Calculated properties

According to HSE06 on r2SCAN+rVV10 geometries, a single layer of SnS-type SnSiSSe with Si and S in the upper sublayer and Sn and Se in the lower sublayer (relaxed from a polar start) (remark: not checked against measurements; another form is lower than the polar one) has an in-plane polarization P_2D of 529 pC/m, an electrostatic potential difference (top vacuum minus bottom vacuum) of -1.023 V and an effective charge per metal atom averaged over the polar displacement of 4.0 e.